Computed values

HgS<sub>2</sub>Zn (P3m1, No. 156) was studied in DFT (LDA), where its unit-cell parameter a equals 3.906 Å, its unit cell dimension c equals 32.67 Å, its ρ<sub>calc</sub> equals 6.349 g/cm^3, its ⟨d<sub>NN</sub>⟩ equals 2.370 Å, its shortest Zn–X distance (X in the first shell) equals 2.283 Å and its longest Zn–X distance (X = first-shell neighbor) equals 2.360 Å.
spinel ZnGa2O4 (Fd-3m) (+1% uniaxial strain along [111]) was studied in DFT-PBEsol, where its unit-cell parameter a equals 8.360 Å, its ρ<sub>calc</sub> equals 6.112 g/cm^3, its ⟨d<sub>NN</sub>⟩ equals 1.981 Å, its shortest O–X distance (X in the first shell) equals 1.972 Å, its longest O–X distance (X = first-shell neighbor) equals 2.001 Å and its strain averaged over the two transverse directions equals -0.238 %. In the lab, unstrained ZnGa2O4 (spinel, Fd-3m) shows a = 8.37 Å and a density of 6.17 g/cm³ (single crystal).
Within DFT-PBE, Ge<sub>4</sub>Mo<sub>2</sub>Si<sub>4</sub>TaW (Imm2, No. 44) is found to have a unit-cell parameter a of 4.666 Å, a b-axis lattice constant of 9.330 Å, a unit cell dimension c of 8.151 Å, a ρ<sub>calc</sub> of 8.982 g/cm^3, a ⟨d<sub>NN</sub>⟩ of 2.667 Å and a shortest Ge–X distance (X in the first shell) of 2.662 Å.
Within DFT (LDA), Si2GeSn (P3m1) (+1.5% uniaxial strain along [11-20]) is found to have a unit-cell parameter a of 4.034 Å, a unit cell dimension c of 13.31 Å, a ρ<sub>calc</sub> of 4.338 g/cm^3, a ⟨d<sub>NN</sub>⟩ of 2.426 Å, a shortest Ge–X distance (X in the first shell) of 2.371 Å and a longest Ge–X distance (X = first-shell neighbor) of 2.630 Å.
Ge<sub>2</sub>NaZn<sub>2</sub> (I4/mmm, No. 139) ([001] axis strained uniaxially by +1%) was studied in DFT-PBEsol, where its unit-cell parameter a equals 4.163 Å, its unit cell dimension c equals 10.82 Å, its ρ<sub>calc</sub> equals 5.295 g/cm^3, its ⟨d<sub>NN</sub>⟩ equals 2.647 Å, its shortest Na–X distance (X in the first shell) equals 3.193 Å and its longest Na–X distance (X = first-shell neighbor) equals 3.413 Å.
Au<sub>6</sub>KRbS<sub>4</sub> (Cm, No. 8) ([001] axis strained uniaxially by -0.75%) was studied in DFT-PBE, where its unit-cell parameter a equals 20.37 Å, its b-axis lattice constant equals 4.453 Å, its unit cell dimension c equals 8.447 Å, its ρ<sub>calc</sub> equals 6.841 g/cm^3, its ⟨d<sub>NN</sub>⟩ equals 2.497 Å and its shortest K–X distance (X in the first shell) equals 3.277 Å.
A sheet of S<sub>2</sub>Se<sub>2</sub>SnTi was studied in DFT (LDA), where its unit-cell parameter a equals 3.483 Å, its b-axis lattice constant equals 6.318 Å, its ⟨d<sub>NN</sub>⟩ equals 2.479 Å, its thickness d from the bottommost to the topmost atom equals 3.162 Å, its shortest Se–X distance (X in the first shell) equals 2.542 Å and its longest Se–X distance (X = first-shell neighbor) equals 2.705 Å.
Within DFT-PBEsol, Fe<sub>2</sub>Ni (P-3m1, No. 164) is found to have a unit-cell parameter a of 3.962 Å, a unit cell dimension c of 2.417 Å, a ρ<sub>calc</sub> of 8.611 g/cm^3, a ⟨d<sub>NN</sub>⟩ of 2.407 Å, a shortest Ni–X distance (X in the first shell) of 2.417 Å and a longest Ni–X distance (X = first-shell neighbor) of 2.438 Å.
Within DFT-PBE, AgCr<sub>2</sub>K<sub>3</sub>O<sub>8</sub> (P-3m1, No. 164) is found to have a unit-cell parameter a of 5.942 Å, a unit cell dimension c of 7.665 Å, a ρ<sub>calc</sub> of 3.239 g/cm^3, a ⟨d<sub>NN</sub>⟩ of 1.944 Å, a shortest Ag–X distance (X in the first shell) of 2.415 Å and a longest Ag–X distance (X = first-shell neighbor) of 2.415 Å.
Within DFT-PBE, Br<sub>2</sub>ClCsPb (P4/mmm, No. 123) (under 1.5 GPa pressure) is found to have a unit-cell parameter a of 5.888 Å, a unit cell dimension c of 5.584 Å, a ρ<sub>calc</sub> of 4.593 g/cm^3, a ⟨d<sub>NN</sub>⟩ of 3.106 Å, a shortest Pb–X distance (X in the first shell) of 2.792 Å and a longest Pb–X distance (X = first-shell neighbor) of 2.944 Å.
Within DFT-PBE, GeO<sub>4</sub>Si (Cmmm, No. 65) ([100] axis strained uniaxially by -1%) is found to have a unit-cell parameter a of 6.065 Å, a b-axis lattice constant of 6.194 Å, a unit cell dimension c of 2.811 Å, a ρ<sub>calc</sub> of 5.180 g/cm^3, a ⟨d<sub>NN</sub>⟩ of 1.816 Å and a shortest O–X distance (X in the first shell) of 1.800 Å.
Co<sub>4</sub>Ge<sub>7</sub>Hf<sub>4</sub> (I4/mmm, No. 139) (under biaxial strain of -1% in the (001) plane) was studied in DFT-PBE, where its unit-cell parameter a equals 13.07 Å, its unit cell dimension c equals 5.237 Å, its ρ<sub>calc</sub> equals 10.83 g/cm^3, its ⟨d<sub>NN</sub>⟩ equals 2.519 Å, its shortest Ge–X distance (X in the first shell) equals 2.417 Å and its longest Ge–X distance (X = first-shell neighbor) equals 3.144 Å.
Within DFT-PBEsol, AuO<sub>2</sub>Sb (R-3m, No. 166) is found to have a unit-cell parameter a of 3.612 Å, a unit cell dimension c of 18.25 Å, a ρ<sub>calc</sub> of 8.476 g/cm^3 and a ⟨d<sub>NN</sub>⟩ of 2.090 Å.
Within r2SCAN+D3(BJ), Pt<sub>4</sub>S<sub>3</sub>Se<sub>5</sub> (P3m1, No. 156) is found to have a unit-cell parameter a of 3.657 Å, a unit cell dimension c of 20.89 Å, a ρ<sub>calc</sub> of 8.725 g/cm^3, a ⟨d<sub>NN</sub>⟩ of 2.463 Å, a shortest Se–X distance (X in the first shell) of 2.488 Å and a longest Se–X distance (X = first-shell neighbor) of 2.499 Å.
Within PBE+D3(BJ), S<sub>3</sub>SeTi<sub>2</sub> (P3m1, No. 156) (under biaxial strain of -2.4% in the (0001) plane) is found to have a unit-cell parameter a of 3.304 Å, a unit cell dimension c of 11.73 Å, a ρ<sub>calc</sub> of 4.055 g/cm^3, a ⟨d<sub>NN</sub>⟩ of 2.413 Å, a shortest S–X distance (X in the first shell) of 2.375 Å and a longest S–X distance (X = first-shell neighbor) of 2.402 Å.
delta-MoN (P6<sub>3</sub>mc, No. 186) (under biaxial strain of -0.5% in the (0001) plane) was studied in DFT-PBE, where its unit-cell parameter a equals 5.716 Å, its unit cell dimension c equals 5.689 Å, its ρ<sub>calc</sub> equals 9.073 g/cm^3, its ⟨d<sub>NN</sub>⟩ equals 2.148 Å, its shortest Mo–X distance (X in the first shell) equals 2.133 Å and its longest Mo–X distance (X = first-shell neighbor) equals 2.224 Å. Experiment gives unstrained MoN (hexagonal, P63mc) a = 5.725, c = 5.608 Å (superstructure cell with doubled axes). Experiment gives unstrained MoN (phase not stated) a density of 9180 kg/m³.